{"compound": "O5TiW", "space_group": "I4mm", "method": "vdW-DF-cx", "formation energy [eV/atom]": -2.5}
{"compound": "Cd2SSe", "system": "two-dimensional structure", "method": "PBEsol", "formation energy [eV/atom]": -0.4}
{"compound": "wurtzite AlP", "method": "MACE-MPA-0 (machine-learned potential)", "formation energy [eV/atom]": -0.6, "experiment": "AlP (F-43m): formation enthalpy = -166.5 kJ/mol, or -0.8628 eV/atom (single crystal, 298 K)"}
{"compound": "Ge3N4", "space_group": "I-43d", "method": "SevenNet-0 (machine-learned potential)", "formation energy [eV/atom]": -0.1, "experiment": "Ge3N4 (phase not stated): formation enthalpy = -68.2 kJ/mol (298 K)"}